First-principles data

- rhombohedral nickel monocarbide in R-3m: r2SCAN+rVV10 (remark: the magnetic order is undecided) magnetic moment 0.35 μB per atom
- NiPd13Cu18 in Fm-3m: r2SCAN (remark: the magnetic order is undecided) magnetic moment 0.01 μB per atom
- rhombohedral CoFeSe3 in R3c: r2SCAN+rVV10 density 7.00 g/cm³, energy above competing phases 117 meV/atom, cohesive energy 3.86 eV/atom, states at Fermi level 0.34 per eV per atom
- IrSbTe4 in P1: r2SCAN+rVV10 volume 28.3 Å³ per atom